Computed values

PuAl3 in Pm-3m (+1.5% biaxial strain in the (001) plane) was studied in DFT-LDA (remark: doubtful: the result may have an error that comes from the set-up or the analysis), where its maximum local spin moment equals 4.767 μ_B.